First-principles data

Calculations on the dissociation of adsorbed HCOOH into adsorbed CHOH and O on Ru(0001) with 1.3 preadsorbed ethylbenzene molecules per nm² (1.59 nm² cell, PhEt: ethylbenzene) with r2SCAN+rVV10//rev-vdW-DF2 (remark: the same calculation in rev-vdW-DF2 missed its lab check on clean surfaces' barriers; the clean surface's cell may differ in width) yield a TS energy shift, covered minus clean surface, gas-referenced of 0.00 eV.
With r2SCAN+rVV10//rev-vdW-DF2, we obtain for N2H4* decomposition to 2 NH2* on the (110) surface of molybdenum already carrying 1.7 cyclopentadienyl (Cp) groups per square nanometer (supercell area of 1.75 nm²) (remark: the same calculation in rev-vdW-DF2 missed its lab check on clean surfaces' barriers; the clean surface's cell may differ in width) a TS energy shift, covered minus clean surface, gas-referenced of 0.27 eV.
With rev-vdW-DF2, we obtain for the reaction Rh(acac)(cod)* → Rh(cyclo[CH2CH2CHCHCH2CHCHCH])(acac)* + H* on Rh(111) precovered with 2.5 CH3 per nm² (1.57 nm² cell, acac: acetylacetonate, cod: 1,5-cyclooctadiene) (remark: this method missed its lab check on clean surfaces' barriers; the search may have missed a lower arrangement of the layer) a TS energy shift, covered minus clean surface, gas-referenced of 0.32 eV.